Simulation summary

Compound, Symmetry, Case, Functional, Remark, Result
CaCd2P2, P-3m1, "+2% biaxial strain in the (0001) plane, other dimensions held", PBEsol, -, energy difference ΔE with respect to the unstrained lattice 8.064 meV atom⁻¹; mean in-plane stress σ_∥ (positive = tensile) 3.101 GPa
Br2ClCs4H, P2/m, -, PBEsol, without LO-TO splitting, highest Γ-point phonon frequency 432 cm^-1